DFT results

(10-11) Ag3DyTe3 surface in R-3 by HSE06, as a correction to r2SCAN+rVV10 (remark: a learned potential puts a cut that couldn't be used 0.06 J/m² lower; 4f levels left out) => ionisation energy by HSE06 5.22 eV, electron affinity by HSE06 3.48 eV